Task: estimate the LAK on r2SCAN geometries result for an H atom (of a hydroxyl; nearest O at 0.968 and 2.02 Å; its O has Ga at 1.87 Å (which has 4 O), Zn at 2.01 Å (5 O)) at interstitial H (charge -1; as a hydroxyl; nearest metals Ga at 2.4 Å, Zn at 2.5 Å, Ga at 2.6 Å, Zn at 2.6 Å and Zn at 3.0 Å) in underdense amorphous InGaZnO₄ of density 5.24 g/cm³ (remark: such values missed their lab check, which had only other elements; a learned potential made the glass; metals trap two of the electrons, and in HSE06 such forms are almost never as stable as charge +1; includes a lasting rearrangement of the glass).
Answer: C_Q(²H) 0.280 MHz and electric field gradient asymmetry parameter 0.07